First-principles data

monoclinic FeMnO$_{2}$ (space group No. 12) was studied in DFT-PBE (remark: doubtful), where its density of states within about 0.4 eV of the Fermi level equals 0.663 states/eV per atom.